We ran SOGGA on NaAgPo (P4/nmm) (remark: without LO-TO splitting) and found that its maximum zone-center phonon frequency (no LO-TO splitting) is 142 cm-1.